We ran DFT (r2SCAN) on Cd at the Sn position (site 1 of 2) in Sn2Cu5Ag [Pmm2] (12.5% Cd) and found that its unit-cell parameter a is 4.324 Å, its cell length b is 5.732 Å, its lattice parameter c is 4.787 Å, its mean distance between the dopant and its 12 nearest neighbours is 2.814 Å and its relative variation of the volume per atom is -0.543 %.

We ran DFT (r2SCAN) on the (010) surface of YScInN3 [Imm2] (4.7 Å film) and found that its surface energy is 1.02 J/m².

When a (001)-oriented surface of PtBaSi [P213] (13.3 Å film) is calculated with DFT-PBE (remark: doubtful: it includes the strain energy of another functional's geometry), the surface energy is 0.98 J/m².

We ran HSE06@PBE on a (010)-oriented surface of ZnCd2SSe2 [Cm] (6.3 Å film) and found that its calculated bandgap energy is 2.53 eV.

We ran PBE+D3 on a (10-10)-oriented surface of wurtzite GaN [P63mc] (11.2 Å film) and found that its calculated lowest direct bandgap is 1.567 eV. When bulk GaN (P63mc) is measured, the band gap is 3.44 eV (direct).

When Mo2WS4Se2 [P3m1] is calculated with GFN1-xTB (tight binding) (remark: doubtful: it relaxed to a cell whose proportions differ from the given one's by over 8%), the calculated width of the largest electronic gap close to E_F is 0.420 eV and the calculated gap between the highest occupied and lowest unoccupied levels is 0.420 eV.

We ran DFT (LDA) on a neutral Ga-on-As antisite in zinc-blende GaAs (54-atom cell, As-rich) (remark: doubtful: it includes the strain energy of another functional's geometry) and found that its formation energy is 2.28 eV.

We ran PBE+D3 on a (100)-oriented surface of Sn3PbO8 [Cmmm] (10.2 Å film) and found that its ionization energy is 7.09 eV.

We ran r²SCAN+rVV10 on a (001)-oriented surface of Al2Ge2O7 [C2/c] (13.7 Å film) and found that its electron affinity χ is 4.28 eV.

When WO3 [Cmcm] is calculated with HSE06@PBE, the calculated width of the largest electronic gap close to E_F is 2.959 eV and the calculated gap between the highest occupied and lowest unoccupied levels is 2.959 eV. Experiment gives WO3 (P21/c) a band gap of 2.75 eV (crystalline).

We ran MACE-MPA-0 (machine-learned potential) on AlNi [P4/mmm] (remark: doubtful: the cell and its end members may not have kept one structure) and found that its ΔE_mix vs. Fm-3m Al and Fm-3m Ni is -659.3 meV per atom.

We ran DFT-PBE on a (101)-oriented surface of Bi2O2Se [I4/mmm] (11.2 Å film) and found that its average nearest-neighbor distance is 2.364 Å, its slab thickness between the outermost nuclei is 9.778 Å and its closest atom–atom distance is 2.180 Å.

We ran MACE-MPA-0 (machine-learned potential) on ordered In0.2Al0.8P0.5Sb0.1As0.4 [Cm] and found that its longitudinal sound velocity v_l (polycrystalline) is 5.888 km s⁻¹, its polycrystalline transverse sound velocity is 3.103 km s⁻¹ and its θ_D from elastic constants is 360.6 K.

When GaAlAsSb [R3m] is calculated with DFT-PBE (remark: doubtful), the stiffness matrix element C44 is 28.42 GPa, the isotropic Poisson ratio (VRH) is 0.258, the estimated Vickers hardness (empirical correlation) is 4.565 GPa, the longitudinal sound velocity v_l (polycrystalline) is 4.533 km s⁻¹, the polycrystalline transverse sound velocity is 2.590 km s⁻¹ and the θ_D from elastic constants is 285.5 K.

We ran DFT (LDA) on a (10-10)-oriented surface of hcp Pd [P63/mmc] (9.4 Å film) (remark: doubtful: it includes the strain energy of another functional's geometry) and found that its surface energy is 1.81 J/m². Measurements on Pd (fcc, Fm-3m) find a mean surface energy of 2.1 J/m².

When a (100)-oriented surface of HgZn2Mg3O6 [C2] (14.7 Å film) is calculated with DFT-PBE, the electron affinity χ is 4.74 eV.

We ran DFT (r2SCAN) on a neutral vacancy on the B sublattice (site 2 of 3) in AlBP2 [P3m1] (48-atom cell) and found that its average outward breathing displacement of the defect's nearest neighbours is -0.337 Å and its maximum host-atom displacement is 1.772 Å.

When Co9Ta2Ti [Cmmm] is calculated with DFT-PBEsol (remark: doubtful: it includes the strain energy of another functional's geometry), the enthalpy of formation is -0.27 eV per atom.

When a slab cut parallel to the (110) plane of InAs (about 13 Å thick, with Sb for the outermost As) is calculated with PBE+D2, the calculated lowest direct bandgap is 0.261 eV.

When In3Na [Fm-3m] is calculated with DFT (LDA), the volume is 23.9 Å^3/atom.

We ran DFT-PBE on a neutral vacancy on the Te sublattice (site 3 of 4) in WSTe [P3m1] (36-atom cell, from the pure elements) (remark: doubtful: it includes the strain energy of another functional's geometry) and found that its formation energy is 1.35 eV.

We ran DFT-PBE on B at the C position (site 3 of 3) in ordered Sn0.2Si0.8C [I-4m2] (20% B) and found that its lattice parameter c is 23.57 Å, its mean distance between the dopant and its 4 nearest neighbours is 2.147 Å and its relative variation of the volume per atom is 3.352 %.

We ran PBE+D3(BJ) on an atomically thin sheet of ordered Hf0.75Zr0.25Se2 [P2/m] (1 layer) and found that its cleavage energy is 0.44 J/m².

We ran SevenNet-0 (machine-learned potential) on a neutral Ga-on-In antisite (site 3 of 4) in Ga2In4P3As3 [Cm] (36-atom cell, from the pure elements) and found that its formation energy is -0.33 eV.